DFT results

With TM, we obtain for cubic antiperovskite ZnFe₃C a calculated band gap of 0.00 eV.
Calculations on 4H-stannic sulfide (+4.5% (0001) biaxial strain, out-of-plane dimension fixed) with GW (G₀W₀@PBE) yield a calculated smallest direct gap of 1.826 eV. Measurements on unstrained SnS2 (CdI2 type, P-3m1) find a smallest direct gap of 2.88 eV (single crystal, forbidden direct transitions, optical absorption).
Calculations on CsBr₂ (C2/m, #12) with HSE yield a formation energy of -1.38 eV per atom.
With HISS, we obtain for MnPd2PtO6 (Cmmm) a volume of 10.9 Å³ per atom.
Calculations on Hg₃NBr₃ (Pm, #6) with r²SCAN (remark: without LO-TO splitting) yield a highest zone-center phonon of 516 cm⁻¹.
Calculations on Sc₃YGe₄ (Cm, #8) with GGA-PBEsol yield a formation energy of -0.90 eV per atom.
Calculations on Pb₂Hf (P4/nmm, #129) with OFR2 yield a density of states within about 0.2 eV of the Fermi level of 0.690 states/eV per atom.
Calculations on GaPt₂Lu₂ (C2/m, #12) with GGA-PBEsol yield a density of states within about 0.4 eV of the Fermi level of 0.598 states/eV per atom and a highest zone-centre vibration of the computed cell of 228.3 cm⁻¹.
With MACE-MPA-0 (machine-learned potential), we obtain for PbNi₂Pt (I-4m2, #119) a shear modulus (Hill average) of 28.20 GPa, a Young's modulus (Hill average) of 79.38 GPa, an elastic constant C11 of 167.7 GPa, an elastic constant C12 of 138.3 GPa, an elastic constant C13 of 122.5 GPa and an elastic constant C33 of 183.2 GPa.
With HSE, we obtain for Ga₃Ba₃Ge₂SbO₁₄ (P321, #150) a formation energy of -2.23 eV per atom.
Calculations on SnNi₂Zr₂ (Cmmm, #65) with AM05 yield a density of states within about 0.2 eV of the Fermi level of 0.637 states/eV per atom.
With GGA-PBEsol, we obtain for Bi₂Sb₄As₃Se₃ (P-1, #2) a density of 7.457 g/cm³, a mean distance to the nearest neighbour of 2.882 Å, a lattice constant a of 6.881 Å, a lattice constant b of 6.931 Å, a lattice constant c of 7.420 Å and a mean distance from Bi to its 6 nearest neighbours of 2.992 Å.